First-principles data

r2SCAN+rVV10 predicts that a neutral lithium vacancy defect in LiMg2Ga (Fm-3m, cubic) (32-atom cell, from the pure elements) (remark: doubtful: it includes the strain energy of another functional's geometry) has a formation enthalpy of -0.05 eV.
SevenNet-0 (machine-learned potential) predicts that neutral tellurium on the selenium site in ZrSeTe (P-6m2, hexagonal) (24-atom cell, from the pure elements) (remark: doubtful: it includes the strain energy of another functional's geometry) has a formation enthalpy of 0.67 eV.
PW91 gives a neutral H interstitial in TaSiC2 (R3m) (28-atom cell, from the pure elements) (remark: doubtful: it includes the strain energy of another functional's geometry) a formation enthalpy of 0.30 eV.
vdW-DF2 gives neutral hydrogen in an interstitial position in HfS2 (P63mc, hexagonal) (24-atom cell, Hf-rich) (remark: doubtful: it includes the strain energy of another functional's geometry) a formation enthalpy of 1.15 eV.
MACE-MPA-0 (machine-learned potential) predicts that a neutral Si vacancy (site 7 of 8) in GeSi4 (Cm) (30-atom cell, Si-rich) has a formation enthalpy of 2.62 eV.
vdW-DF predicts that a neutral beryllium self-interstitial in LiBeP (P4/nmm, tetragonal) (48-atom cell, from the pure elements) (remark: doubtful: it includes the strain energy of another functional's geometry) has a formation enthalpy of 4.39 eV.
rVV10 predicts that a neutral platinum vacancy defect in ZrPtSi2 (Pmc21, orthorhombic) (32-atom cell, from the pure elements) (remark: doubtful: it includes the strain energy of another functional's geometry) has a formation enthalpy of 1.87 eV.
SevenNet-l3i5 (machine-learned potential) gives a neutral boron vacancy defect in KBe2BO3F2 (R32, rhombohedral) (36-atom cell, from the pure elements) a formation enthalpy of 11.14 eV.
PBE predicts that a neutral Ga-on-P antisite (next to 4 Al) in Ga3Al2P2As3 (R3m) (30-atom cell, from the pure elements) has a formation enthalpy of 3.12 eV.
PBE predicts that neutral tellurium on the lithium site (3-fold site) in Li2GeTeO6 (R3, rhombohedral) (40-atom cell, from the pure elements) (remark: doubtful) has a formation enthalpy of 5.85 eV.
PET-OMat-S (machine-learned potential) predicts that a neutral Zn vacancy (site 2 of 2) in Zn2SnGeN4 (Pc) (32-atom cell, from the pure elements) has a formation enthalpy of 4.75 eV.
r²SCAN gives a neutral titanium vacancy defect in TiP (Fm-3m, cubic) (32-atom cell, P-rich) (remark: doubtful) a formation enthalpy of 0.15 eV.
r²SCAN gives a neutral indium vacancy defect in InAlN2 (I-42d, tetragonal) (32-atom cell, from the pure elements) a formation enthalpy of 6.04 eV.
r2SCAN+rVV10 gives a neutral germanium vacancy defect (next to 2 S and 1 Te) in a sheet of Ge4S2SeTe (32-atom cell, from the pure elements) (remark: doubtful: it includes the strain energy of another functional's geometry) a formation enthalpy of 0.15 eV.
PBE gives a neutral Sb-on-As antisite in Al3AsSb2 (Imm2) (30-atom cell, from the pure elements) (remark: doubtful: it includes the strain energy of another functional's geometry) a formation enthalpy of 0.86 eV.
revPBE gives a neutral nitrogen vacancy defect in spinel Si3N4 (28-atom cell, Si-rich) (remark: doubtful: it includes the strain energy of another functional's geometry) a formation enthalpy of 3.23 eV.
LDA gives a neutral H interstitial in w-BN (P63mc) (under +2.4% of biaxial strain in the (0001) plane, 48-atom cell, B-rich) (remark: doubtful: it includes the strain energy of another functional's geometry) a formation enthalpy of 3.95 eV.
AM05 predicts that a neutral Si-on-Ge antisite in Ge3Si3N8 (P-6) (28-atom cell, from the pure elements) (remark: doubtful: it includes the strain energy of another functional's geometry) has a formation enthalpy of -2.33 eV.
rev-vdW-DF2 predicts that a neutral Te vacancy (site 3 of 4) in WMoTe4 (P-3m1) (36-atom cell, from the pure elements) has a formation enthalpy of 2.79 eV.
PET-MAD-S 1.6 (machine-learned potential) predicts that a neutral tantalum vacancy defect in Ta4N5 (I4/m, tetragonal) (36-atom cell, Ta-rich) has a formation enthalpy of 1.95 eV.
LDA predicts that a neutral tellurium vacancy defect (site 3 of 5) in Sc2MnGeTe5 (P3m1, trigonal) (36-atom cell, from the pure elements) (remark: doubtful: it includes the strain energy of another functional's geometry) has a formation enthalpy of 3.77 eV.
PET-OMat-S (machine-learned potential) predicts that a neutral Mn vacancy in MnSe (R-3m) (28-atom cell, Mn-rich) has a formation enthalpy of -0.42 eV.
PET-OMat-S (machine-learned potential) predicts that a neutral P vacancy (next to 2 Al and 2 In) in In2AlP2Sb (Imm2) (30-atom cell, from the pure elements) has a formation enthalpy of 2.73 eV.
optB86b-vdW gives a neutral carbon vacancy defect in Ti4CN3 (R-3m, rhombohedral) (32-atom cell, from the pure elements) (remark: doubtful: it includes the strain energy of another functional's geometry) a formation enthalpy of 1.26 eV.